Crystal; System; Method; Remark; Result
substitutional Ni on the Ir site at the Σ3 (111)[1-10] symmetric tilt grain boundary of CsCl-type IrAl; substituting on the most compressed Ir site, one solute atom per 0.62 nm²; DFT-r2SCAN; not checked against measurements; segregation energy from a substitutional site in bulk IrAl (negative if bound) 0.19 eV
Cu_Ir substitutional defect at the coincidence-site interface of IrAl(110) and Ta-terminated WC-structured TaN(0001); one solute atom per 1.14 nm², matched at 9:16 surface cells, rotated by 5.9°, TaN strained by -0.4% and -4.2%; DFT-r2SCAN; "not checked against measurements; an idealized interface, with no sites tried inside the TaN"; segregation energy from a substitutional site in bulk IrAl (negative if bound) (most stable site) 0.08 eV